{"formula": "antiparallel-oriented InTe bilayer (GaSe-type), AbbA-CbbC", "case": "atomic planes listed from the bottom, A/B/C for anions and a/b/c for cations", "xc": "LDA", "remark": "not checked against measurements", "energy referenced to the AbbA BaaB stacking configuration [meV per unit cell]": -12.61, "interlayer distance between facing atomic planes [Å]": 2.980, "interlayer shear mode (SM) frequency for rigid layers [1/cm]": 16.0, "out-of-plane rigid-layer mode frequency [1/cm]": 20.7}
{"formula": "bilayer of GaSe-type GaInS2 (S-Ga-In-S from the bottom) in AbbA CbbC stacking", "case": "atomic planes listed from the bottom, A/B/C for anions and a/b/c for cations", "xc": "r2SCAN+rVV10", "remark": "not checked against measurements", "energy referenced to the AbbA BaaB stacking configuration [meV per unit cell]": 3.91, "potential step ΔV (upper minus lower vacuum) [mV]": -792.6, "areal density of electrons transferred from the bottom to the top layer [×10¹² cm⁻²]": -0.42}
{"formula": "a bilayer of GaSe-type Ga2SeTe (Se-Ga-Ga-Te from the bottom) on GaSe-type Ga2SeTe (Te-Ga-Ga-Se from the bottom) midway between AbbA BaaB and AbbA CbbC stacking", "case": "sites lettered from the bottom, anions in capitals", "xc": "rev-vdW-DF2", "remark": "not checked against measurements; sensitive to the choice of valence shells", "energy referenced to the AbbA BaaB stacking configuration [meV per unit cell]": 11.92, "interlayer distance between facing atomic planes [Å]": 3.275}